When Cu_Ru in the outermost atomic layer of Ru(10-10) is calculated with rev-vdW-DF2, the z(Cu) − z(top atoms of clean surface) is 0.02 Å, the off-site displacement of Cu is 0.02 Å, the Cu–Ru NN distance is 2.62 Å, the net charge on copper (Bader partitioning) is 0.02 e and the maximum host-atom displacement is 0.04 Å.
When Cu in place of one Si atom 2.7 Å below the Si-terminated hexagonal MoSi2(10-11) surface is calculated with rev-vdW-DF2, the z(Cu) − z(top atoms of clean surface) is -2.80 Å, the off-site displacement of Cu is 0.09 Å, the Cu–Si NN distance is 2.46 Å, the Cu–Mo NN distance is 2.61 Å, the net charge on copper (Bader partitioning) is -0.24 e and the maximum host-atom displacement is 0.18 Å.